DFT results

| compound | space group | case | theory | calculated band gap Eg [eV] | measured |
|---|---|---|---|---|---|
| ScWFe | Imma, no. 74 | - | PBEsol+DMFT | 0.00 | - |
| CoMoAs2 | P63/mmc, no. 194 | - | optPBE-vdW | 0.00 | - |
| YNiPtB2C | Cmmm, no. 65 | 2:2 superlattice | DFT-HSE06 | 0.00 | - |
| D022 NbAl3 | I4/mmm | - | WC | 0.00 | NbAl3 (phase not stated): band gap 0 eV (metallic, no gap) |